Calculated properties

crystal, symmetry, case, method, remark, result
hexagonal AlN, "P6_3mc, #186", "cleavage through a sheet of interstitial He in the (10-10) plane, wurtzite structure, 1.62 He per nm² or 1 per 4 primitive cells of the plane, neutral cell, cut between atomic planes 1.79 Å apart, with Al and N outermost on both sides", r²SCAN, -, traction (at a rigid opening of 0.25 Å) 36.8 GPa; traction (at a rigid opening of 0.45 Å) 43.0 GPa; traction (at a rigid opening of 0.65 Å) 40.9 GPa; traction (at a rigid opening of 0.9 Å) 33.9 GPa; traction (at a rigid opening of 1.4 Å) 19.0 GPa; traction (at a rigid opening of 2.2 Å) 6.07 GPa
hexagonal Co, "P6_3/mmc, #194", "cleavage through a sheet of Se on Co sites in the (0001) plane, 4.78 Se per nm² or 1 per 4 primitive cells of the plane, neutral cell, cut between atomic planes 1.98 Å apart", GGA-PBEsol, -, traction (at a rigid opening of 2.2 Å) 4.34 GPa
cubic Si, "Fd-3m, #227", "cleavage through a sheet of Zn on Si sites in the (111) plane, 1.95 Zn per nm² or 1 per 4 primitive cells of the plane, neutral cell, cut between atomic planes 2.36 Å apart", r²SCAN, -, traction (at a rigid opening of 0.25 Å) 15.9 GPa; traction (at a rigid opening of 0.45 Å) 19.9 GPa; traction (at a rigid opening of 0.59 Å) 20.4 GPa; traction (at a rigid opening of 0.65 Å) 20.3 GPa; traction (at a rigid opening of 0.9 Å) 18.5 GPa; traction (at a rigid opening of 1.4 Å) 11.9 GPa
cubic ZrC, "Fm-3m, #225", "cleavage on the (211) plane, a cut that shares one atomic plane's atoms between the two sides, with C outermost on one side and Zr on the other", r²SCAN, "r2SCAN probably overstates the clean faces' magnetism; this cut was chosen for its relaxed work, and a flat one may break fewer bonds", traction (at a rigid opening of 1.05 Å) 48.4 GPa; traction (at a rigid opening of 1.4 Å) 37.0 GPa; traction (at a rigid opening of 1.9 Å) 22.4 GPa; traction (at a rigid opening of 2.6 Å) 7.70 GPa; traction (at a rigid opening of 3.6 Å) 1.93 GPa
trigonal Al3Pd2, "P-3m1, #164", "cleavage on the (0001) plane, D513 structure, cut between atomic planes 1.50 Å apart, with Al outermost on both sides", r²SCAN, -, traction (at a rigid opening of 0.15 Å) 11.2 GPa; traction (at a rigid opening of 0.3 Å) 17.6 GPa; traction (at a rigid opening of 0.45 Å) 20.6 GPa; traction (at a rigid opening of 0.6 Å) 21.4 GPa; traction (at a rigid opening of 0.8 Å) 20.4 GPa; traction (at a rigid opening of 1.05 Å) 17.7 GPa
HfSi2, Cmcm, "cleavage on the (001) plane, C49 structure, axes c < a < b, cut between atomic planes 1.82 Å apart, with Hf and Si outermost on both sides", r²SCAN, -, traction (at a rigid opening of 1.05 Å) 16.0 GPa; traction (at a rigid opening of 1.4 Å) 8.28 GPa; traction (at a rigid opening of 1.9 Å) 3.80 GPa; traction (at a rigid opening of 2.6 Å) 1.85 GPa; traction (at a rigid opening of 3.6 Å) 0.71 GPa
C, Fd-3m, "cleavage on the (100) plane, cut between atomic planes 0.89 Å apart", r²SCAN, -, traction (at a rigid opening of 1.05 Å) 88.1 GPa; traction (at a rigid opening of 1.4 Å) 30.8 GPa; traction (at a rigid opening of 1.9 Å) 6.92 GPa; traction (at a rigid opening of 2.6 Å) 2.93 GPa; traction (at a rigid opening of 3.6 Å) 0.68 GPa
LiF, Fm-3m, "cleavage on the (100) plane, cut between atomic planes 1.99 Å apart, with Li and F outermost on both sides", r²SCAN, -, traction (at a rigid opening of 1.4 Å) 1.70 GPa; traction (at a rigid opening of 1.9 Å) 0.93 GPa; traction (at a rigid opening of 2.6 Å) -0.09 GPa; traction (at a rigid opening of 3.6 Å) -0.33 GPa
hexagonal Ru, "P6_3/mmc, #194", "cleavage through a sheet of Li on Ru sites in the (0001) plane, 3.95 Li per nm² or 1 per 4 primitive cells of the plane, neutral cell, cut between atomic planes 2.13 Å apart", r²SCAN, -, traction (at a rigid opening of 2.2 Å) 7.36 GPa
tetragonal Al3Ta, "I4/mmm, #139", "cleavage on the (100) plane, D022 structure, cut between atomic planes 1.92 Å apart, with Ta and Al outermost on both sides", r²SCAN, -, traction (at a rigid opening of 0.15 Å) 14.7 GPa; traction (at a rigid opening of 0.3 Å) 24.5 GPa; traction (at a rigid opening of 0.45 Å) 30.0 GPa; traction (at a rigid opening of 0.6 Å) 32.0 GPa; traction (at a rigid opening of 0.65 Å) 32.1 GPa; traction (at a rigid opening of 0.8 Å) 31.1 GPa
cubic NaCl, "Fm-3m, #225", "cleavage on the (100) plane, cut between atomic planes 2.80 Å apart, with Na and Cl outermost on both sides", r²SCAN, -, traction (at a rigid opening of 1.4 Å) 1.21 GPa; traction (at a rigid opening of 1.9 Å) 0.76 GPa; traction (at a rigid opening of 2.6 Å) 0.38 GPa; traction (at a rigid opening of 3.6 Å) -0.17 GPa
cubic Al, "Fm-3m, #225", "cleavage through a sheet of Si on Al sites in the (111) plane, 3.63 Si per nm² or 1 per 4 primitive cells of the plane, neutral cell, cut between atomic planes 2.30 Å apart", r²SCAN, -, traction (at a rigid opening of 0.25 Å) 10.9 GPa; traction (at a rigid opening of 0.45 Å) 13.1 GPa; traction (at a rigid opening of 0.65 Å) 12.3 GPa; traction (at a rigid opening of 0.9 Å) 9.79 GPa; traction (at a rigid opening of 1.4 Å) 5.60 GPa; traction (at a rigid opening of 2.2 Å) 2.39 GPa
cubic TiC, "Fm-3m, #225", "cleavage on the (311) plane, cut between atomic planes 0.65 Å apart, with C outermost on one side and Ti on the other", r²SCAN, r2SCAN probably overstates the clean faces' magnetism, traction (at a rigid opening of 1.4 Å) 34.1 GPa; traction (at a rigid opening of 1.9 Å) 19.3 GPa; traction (at a rigid opening of 2.6 Å) 8.48 GPa; traction (at a rigid opening of 3.6 Å) 2.30 GPa
cubic Al2Au, "Fm-3m, #225", "cleavage on the (100) plane, fluorite-type structure, cut between atomic planes 1.50 Å apart, with Al outermost on one side and Au on the other", r²SCAN, -, traction (at a rigid opening of 0.15 Å) 8.45 GPa; traction (at a rigid opening of 0.3 Å) 14.6 GPa; traction (at a rigid opening of 0.45 Å) 18.2 GPa; traction (at a rigid opening of 0.6 Å) 20.0 GPa; traction (at a rigid opening of 0.7 Å) 20.4 GPa; traction (at a rigid opening of 0.8 Å) 20.1 GPa
tetragonal WSi2, "I4/mmm, #139", "cleavage on the (001) plane, C11b structure, cut between atomic planes 1.32 Å apart, with Si outermost on both sides", r²SCAN, -, traction (at a rigid opening of 0.15 Å) 21.3 GPa; traction (at a rigid opening of 0.3 Å) 32.3 GPa; traction (at a rigid opening of 0.45 Å) 37.0 GPa; traction (at a rigid opening of 0.6 Å) 37.8 GPa; traction (at a rigid opening of 0.8 Å) 35.8 GPa; traction (at a rigid opening of 1.05 Å) 30.8 GPa
FeAl, Pm-3m, "cleavage on the (110) plane, cut between atomic planes 2.01 Å apart, with Fe and Al outermost on both sides", r²SCAN, "a lower, probably false magnetic state was set aside", traction (at a rigid opening of 0.15 Å) 20.4 GPa; traction (at a rigid opening of 0.3 Å) 32.0 GPa; traction (at a rigid opening of 0.45 Å) 37.2 GPa; traction (at a rigid opening of 0.6 Å) 38.2 GPa; traction (at a rigid opening of 0.8 Å) 35.3 GPa; traction (at a rigid opening of 1.05 Å) 28.1 GPa